Computed values

## CuSbS (Pnma), (201) surface
HSE06, as a correction to r2SCAN results
E$_{vac}$ − E$_C$ (HSE06): 4.13 eV
HSE06 ionization potential of the most stable surface: 4.84 eV

## Y2Zr2N3 (C2/m), interstitial He
r2SCAN results
single-atom helium binding energy in the host: -2.07 eV
V(host + one He atom) − V(host): 2.9 Å^3
net cell magnetic moment change ΔM for one added He atom: 0.00 Bohr magnetons

## intermetallic Zr$_4$ZnGa$_3$ (Pmm2, orthorhombic)
r2SCAN results
theoretical VBM–CBM gap: 0.00 eV

## WC-type MoP(10-11) surface
RPBE results
remark: on the Mo side of (10−11), nearest to Mo
RPBE activation energy for NH$_3$ dissociation from the gas phase: 0.41 eV
RPBE activation energy for NH$_3$* dissociation: 1.12 eV
RPBE energy of the NH$_3$ dissociation transition state relative to the gas-phase molecule and clean surface: 0.41 eV
RPBE energy of NH$_3$ fragments coadsorbed on neighboring sites: -1.29 eV

## magnesium zinc selenide Mg$_4$ZnSe$_5$ (P3m1, trigonal)
DD-RSH-CAM with spin-orbit coupling results
theoretical VBM–CBM gap: 3.80 eV

## half-Heusler LiMgSb (F-43m)
r2SCAN results
formation energy from the elements: -0.70 eV per atom

## magnesium mercury zinc selenide Mg$_2$HgZn$_2$Se$_5$ (I-4m2, tetragonal), (001) surface
r2SCAN results
IP: 6.12 eV

## perovskite LaYO$_3$(001) surface
r2SCAN+rVV10 results
surface energy: 1.35 J m-2

## HfTaAlC (P-6m2)
r2SCAN results
formation energy from the elements: -0.69 eV per atom

## Ca$_4$MgAl$_2$Si$_3$O$_{14}$ (P1, triclinic)
r2SCAN results
compression modulus: 100 GPa

## intermetallic V$_6$CoNi (Pm-3, cubic)
r2SCAN results
formation energy from the elements: -0.16 eV per atom

## Ag$_8$Hg$_4$Sn$_3$MoSe$_{16}$ (Cm, monoclinic)
r2SCAN+rVV10 results
formation energy from the elements: -0.23 eV per atom

## Pb7ZnZr8O24 (P1)
PBEsol results
theoretical VBM–CBM gap: 2.84 eV

## tungsten silicide W$_5$Si$_3$ (I4/mcm, tetragonal), (101) surface
r2SCAN results
remark: on (101), next to W
r2SCAN E$_{act}$ for H$_2$O_ads dissociation: 0.50 eV
r2SCAN final-state (FS) energy of H$_2$O split into neighbouring adsorbates: -2.10 eV

## copper iodide CuI$_3$ (P-1, triclinic)
r2SCAN+rVV10 results
magnetic moment: 0.00 μ_B/atom

## barium palladium selenide BaPd$_2$Se$_4$ (P2$_1$/m, monoclinic)
r2SCAN results
average volume per atom: 25.7 A^3/atom

## lead cadmium zinc selenide PbCd$_{16}$Zn$_{15}$Se$_{32}$ (I-4m2, tetragonal)
HSEsol results
density ρ: 5.63 g/cm³
formation energy ΔE$_{cp}$ relative to the most competing phases: 27 meV per atom

## beta-GeSe2 (P21/c), (001) surface
r2SCAN+rVV10 results
surface energy: 0.11 J m-2

## zinc blende HgS(100) surface
r2SCAN results
IP: 5.76 eV
expt.: HgS (phase not stated): ionisation energy = 5.9 eV (photoelectric threshold)

## InSbSe (P-3m1, trigonal)
HSE06 results
theoretical E$_g$^dir: 0.43 eV
theoretical band gap with SOC: 0.31 eV

## HgCTe (Cmcm), no spin
r2SCAN+rVV10 results
density ρ: 7.76 g/cm³
cohesive energy per atom: 2.53 eV per atom
DOS at the Fermi level: 0.524 per eV per atom

## barium manganese titanium oxide Ba$_4$Mn$_3$TiO$_{12}$ (R-3m, rhombohedral)
r2SCAN results
average volume per atom: 12.8 A^3/atom

## α-GaPO4 (P3121), (01-12) surface
DD-RSH-CAM, as a correction to r2SCAN results
DD-RSH-CAM electron affinity: 1.68 eV
E$_{vac}$ − E$_{VBM}$ (DD-RSH-CAM, lowest-energy surface): 11.26 eV

## potassium palladium silicide K$_6$PdSi$_2$ (R-3m, rhombohedral)
r2SCAN results
average volume per atom: 35.0 A^3/atom